Simulation summary

## tetragonal KBa3Sn2TaO10 (P4/nmm, No. 129)
r2SCAN results
G-modulus: 67 GPa
elastic modulus: 171 GPa

## orthorhombic Tm3Pd3Ga8 (Immm, No. 71)
r2SCAN results
volumetric mass density: 9.34 g cm⁻³
E_compound − E_competing phases: 2 meV/atom
total DOS at the Fermi energy: 0.30 per eV per atom

## trigonal Al2TeO6 (P321, No. 150)
HSE06 results
calculated VBM–CBM gap: 5.26 eV

## tetragonal Co4Ni16OsPt19 (I-4, No. 82)
r2SCAN results
compression modulus: 226 GPa

## (010) orthorhombic Rb2GeCl4 surface (P21212, No. 18), a different cut
r2SCAN+rVV10 results
surface formation energy: 0.19 J/m^2

## monoclinic KTlBa5Nb8O26 (Cm, No. 8)
r2SCAN results
G-modulus: 25 GPa
elastic modulus: 67 GPa

## CsCuZrS3 (Cmcm)
r2SCAN results
compression modulus: 44 GPa

## rhombohedral Cu5Te4 (R-3m, No. 166)
r2SCAN+rVV10 results
formation energy from the elements: -0.02 eV per atom

## Hg4Hf5N4 (R-3m), (0001) surface
r2SCAN results
remark: on (0001), next to Hg
DFT-r2SCAN reaction barrier for H2 dissociation starting from the free molecule and clean surface: 1.85 eV
energy of dissociatively adsorbed H2 with adjacent fragments, using the r²SCAN functional: 1.43 eV
r2SCAN transition-state energy for H2 dissociation: 1.85 eV

## tetragonal NaGaTe2 (I-42d, No. 122)
r2SCAN+rVV10 results
volume per atom: 32.9 Å³ per atom

## (10-2) triclinic RhZr24O47 surface (P1, No. 1)
PBEsol results
surface formation energy: 1.29 J/m^2

## rhombohedral V3Ge2C2 (R-3m, No. 166)
r2SCAN results
calculated VBM–CBM gap: 0.00 eV

## HfTi14Sn4TcO40 (P-1)
r2SCAN results
G-modulus: 99 GPa
elastic modulus: 254 GPa

## orthorhombic Ta3VNi2 (Fmm2, No. 42)
r2SCAN results
largest local moment: 1.09 Bohr magnetons
magnetization: 0.00 T
modulus of the electron spin polarization P(EF): 0.00 %
energetic preference for ferromagnetism over the lowest-lying alternative ordering: -8 meV per magnetic atom

## rhombohedral RuB2 (R-3m, No. 166)
r2SCAN results
formation energy from the elements: -0.23 eV per atom

## cubic YB3C3 (Pm-3n, No. 223)
r2SCAN results
formation energy from the elements: -0.10 eV per atom

## monoclinic SrCa2SiO5 (P21/c, No. 14)
r2SCAN results
volumetric mass density: 3.68 g cm⁻³
E_compound − E_competing phases: 27 meV/atom
cohesive energy: 6.02 eV per atom

## monoclinic Ca3Al2P4 (C2/c, No. 15)
the study of doping limits (r2SCAN, against HSE06's band edges) results
p-type Fermi level limit above Ev: -0.22 eV
depth of the n-type pinning level below the bottom of the conduction band: -0.19 eV

## (221) cubic LiTaIr2 surface (Fm-3m, No. 225)
r2SCAN results
work function: 4.23 eV

## tetragonal Zr23Sn8RuO64 (P-42m, No. 111)
r2SCAN results
volume per atom: 11.2 Å³ per atom

## orthorhombic Cs2TiO3 (Cmcm, No. 63)
r2SCAN results
volume per atom: 19.8 Å³ per atom

## CaMgBe2Te4 (I-4)
HSE06 with spin-orbit coupling where it matters, averaged at 300 K, over all directions results
average hole effective mass (HSE06): 0.70 m_e

## tetragonal La3RhTe2 (I4/mmm, No. 139)
r2SCAN+rVV10 results
formation energy from the elements: -1.43 eV per atom

## Bi2Se2S (R-3m)
HSE06 results
remark: without spin-orbit coupling
calculated VBM–CBM gap: 0.70 eV

## orthorhombic Ti5N6 (Cmmm, No. 65)
r2SCAN results
compression modulus: 264 GPa

## orthorhombic AgAlTeSe (I212121, No. 24), As-for-Se substitution
the study of a defect (r2SCAN+rVV10, against HSE06's band edges, with one trapped carrier's self-interaction removed) results
defect formation energy at mid-gap under the most favorable growth conditions: 0.74 eV

## EuHg7P16 (P-6m2)
r2SCAN+rVV10 results
formation energy from the elements: -0.04 eV per atom

## monoclinic HgZn2Si3As6 (C2, No. 5)
r2SCAN results
volume per atom: 22.3 Å³ per atom

## ZnAl2SnP4 (I-4)
r2SCAN+rVV10 results
formation energy from the elements: -0.50 eV per atom

## (101) triclinic Cs3LuH6 surface (P-1, No. 2)
DD-RSH-CAM, as a correction to r2SCAN results
DD-RSH-CAM ionization potential: 4.98 eV
depth of the DD-RSH-CAM conduction band minimum below the vacuum level: -0.34 eV

## tetragonal CrMo2O6 (P42/mnm, No. 136)
r2SCAN+U results
OER overpotential: 0.50 V
Gibbs free energy change for converting adsorbed OH to adsorbed O: 1.73 eV
OH adsorption free energy: 0.46 eV
absolute deviation of ΔG_O − ΔG_OH from 1.6 eV: 0.13 eV

## monoclinic Al3CrO6 (P21/m, No. 11)
r2SCAN+U results
volumetric mass density: 3.91 g cm⁻³
E_compound − E_competing phases: 25 meV/atom